Computed values

transition-state theory on r²SCAN+rVV10 (no better than guessing on published processes) predicts that the initial uptake of bis(ethylcyclopentadienyl)ruthenium after the inhibitor acetylacetone (enol) (100 Pa; a layer with a one-molecule gap in each cell wherever it stays) on clean Ru(0001) vs. methylated amorphous SiO2 as a proxy for SiOCH, with Si-CH3 and OH densities of 2.8 and 1.4 nm⁻² (P_prec = 10 Pa) (remark: this method missed its lab check on sticking probabilities; first steps on ideal surfaces, not a film's selectivity; one patch of a glass that a learned potential made; the slab may have a lower form; this approach missed its lab check on selectivity; uptake on Ru(0001) may be too high; uptake on SiOCH may be too high) has a base-10 logarithm of the uptake rate on Ru(0001) relative to SiOCH at 250 °C of 18.6 and a base-10 logarithm of the uptake rate on Ru(0001) relative to SiOCH at 350 °C of 15.2.